orthorhombic TiW2Re(112) slab [Immm] by r2SCAN meta-GGA (remark: on (112), C next to Re and W, O to Ti and W) → r2SCAN final-state (FS) energy of CO split into neighbouring adsorbates -3.70 eV